DFT results

LiCu2As2 in C2/m, nonmagnetic calculation by r2SCAN+rVV10 => theoretical density 5.82 g cm⁻³, cohesive energy E_c 3.44 eV per atom, total DOS at the Fermi energy 0.24 per eV per atom
U2Ta in P6/mmm by DFT-r2SCAN => net magnetization 0.00 μB per atom
CrRuCl6 in C2 by r2SCAN+U+rVV10 => theoretical density 3.42 g cm⁻³, decomposition energy ΔE_d (compound minus competing phases) 8 meV per atom
Rb2BaPa2O7 in I4/mmm by DFT-r2SCAN => theoretical density 6.52 g cm⁻³, decomposition energy ΔE_d (compound minus competing phases) -16 meV per atom, cohesive energy E_c 6.31 eV per atom